First-principles data

K2NaInBr4 in P2/m, Mg substituting for Na, 1 in 4
functional: DFT (r2SCAN)
a-axis length: 7.709 Å
lattice constant b: 4.457 Å
c: 8.368 Å
average nearest-neighbor distance at the 6-coordinate dopant site: 2.755 Å
lattice volume change on a per-atom basis: -0.510 %

cubic Co4IrTa in F-43m, no. 216, neutral V_Ta defect, 24-atom simulation cell, with respect to the elemental phases
functional: DFT (LDA)
remark: doubtful: it includes the strain energy of another functional's geometry
formation energy E_f: 5.4 eV

monoclinic NbNiPZr in P2_1/m, no. 11, neutral V_Zr defect, 32-atom simulation cell, with respect to the elemental phases
functional: DFT (r2SCAN)
formation energy E_f: 4.2 eV

monoclinic S4Se4Sn3Ta in P2/m, no. 10, I_Se defect (next to 3 Sn), 1 in every 8 substituted
functional: r²SCAN+D3(BJ)
substitutional energy: 0.2 eV

tetragonal Ag5Al3 in P-4m2, no. 115, neutral B_i defect, 32-atom supercell, Ag-rich conditions
functional: hybrid DFT (HSE06)
remark: doubtful: it includes the strain energy of another functional's geometry
formation energy E_f: 2.8 eV

tetragonal CoCu4Ni3 in P4mm, no. 99
functional: DFT (r2SCAN)
a-axis length: 3.523 Å
c: 7.100 Å

orthorhombic Al8Co2IrNi4Ru in Fmm2, no. 42
functional: MS-B86bl
spin polarization near E_F: -4.57 %

RuB in P-6m2, (11-20) surface, 8.5 Å film
functional: WC
remark: doubtful: it includes the strain energy of another functional's geometry
surface energy per unit area: 3.3 J/m^2

tetragonal Cu2FeMnTe4 in P-42m, no. 111
functional: DFT-PBEsol
remark: not the ground state
crystallographic density D_x: 6.851 g/cm3
mean nearest-neighbour distance: 2.510 Å
a-axis length: 5.748 Å
c: 5.490 Å
average distance from Cu to its 4 nearest neighbors: 2.544 Å
average distance from Fe to its 4 nearest neighbors: 2.471 Å

rhombohedral BSeTa in R-3m, no. 166, nanosheet, 2-layer slab
functional: rVV10
DOS near E_F (about ±0.2 eV): 0.222 states/eV per atom

tetragonal GeMoNi14 in P4/mmm, no. 123, neutral V_Ni defect (site 2 of 5), 32-atom simulation cell, with respect to the elemental phases
functional: DFT-PBEsol
formation energy E_f: 1.4 eV

ScNiSn in Pnma, (100) surface, 9.9 Å film
functional: HSE12
DOS near E_F (about ±0.2 eV): 0.258 states/eV per atom

tetragonal GePt9Ti2 in P4/mmm, no. 123, Au_Pt defect (site 1 of 4), 1 in every 18 substituted
functional: MACE-MPA-0 (machine-learned potential)
substitutional energy: 0.7 eV

orthorhombic ordered CdS0.2Te0.8(100) in Imm2, no. 44, 9.0 Å thick
functional: WC
ionization energy: 5.4 eV

tetragonal ordered Sn0.5Ge0.5Se2(101) in P-42c, no. 112, 10.1 Å thick
functional: DFT-PBEsol
computed E_g^dir: 1.087 eV

orthorhombic BeTe8Zn7 in Amm2, no. 38, Ga_Zn defect (site 2 of 4), 1 in every 14 substituted
functional: TM
computed width of the largest electronic gap close to E_F: 0.827 eV
computed electronic gap between occupied and empty levels: 0.000 eV

triclinic AlAsGaSb in P1, no. 1, neutral As_Al defect (site 1 of 3), 36-atom simulation cell, with respect to the elemental phases
functional: r²SCAN+SOC
remark: doubtful: it includes the strain energy of another functional's geometry
formation energy E_f: 2.2 eV

BaPt4B4 in I4/m
functional: rev-vdW-DF2
remark: doubtful: it includes the strain energy of another functional's geometry
ΔH_f: -0.4 eV atom⁻¹

Sc4Pd2NiZn in R-3m, (11-20) surface, 11.5 Å film
functional: DFT (r2SCAN)
surface energy per unit area: 1.3 J/m^2

trigonal C5K3Pd3Rb3Si in P31m, no. 157, pair in the close arrangement
functional: hybrid DFT (HSE06)
a-axis length: 9.307 Å
c: 11.22 Å
d_min(Si–Si): 1.997 Å

monoclinic Ga3Mg2Pd2(001) in C2/m, no. 12, 6.2 Å thick
functional: MS-PBEl
remark: doubtful: it includes the strain energy of another functional's geometry
surface energy per unit area: 1.4 J/m^2

Sr2Ca2Zn3 in R-3m, neutral Ca interstitial, 28-atom cell
functional: DFT (r2SCAN)
DOS near E_F (about ±0.4 eV): 0.761 states/eV per atom

trigonal Al2EuGe2(11-20) in P-3m1, no. 164, 6.3 Å thick
functional: DFT (r2SCAN)
computed bandgap: 0.0 eV

tetragonal FePt12V3 in P4/mmm, no. 123
functional: MACE-MPA-0 (machine-learned potential)
bulk modulus K: 253 GPa